rev-vdW-DF2 run on cyclo[CH(SiH)CHCHCHCH]* to cyclo[CH(Si)CHCHCHCH]* + H* over Si-terminated C54-TiSi2(111) finished: d(Si–H) at the transition state for the bond being cleaved = 2.11 Å, TS imaginary mode frequency with a frozen slab (absolute value) = 587 cm⁻¹, q_Bader(ads) at the TS = -0.54 e, ZPE difference between transition state and initial state = -0.08 eV
rev-vdW-DF2 run on splitting of surface-bound SiHOCH(CH2N(CH3)2)(CH3) into surface-bound SiOCH(CH2N(CH3)2)(CH3) and one hydrogen adatom on the NiSi(111) face terminated by both nickel and silicon (remark: the saddle has no imaginary mode on a rigid slab) finished: d(Si–H) at the transition state for the bond being cleaved = 1.69 Å, q_Bader(ads) at the TS = -0.23 e, ZPE difference between transition state and initial state = -0.05 eV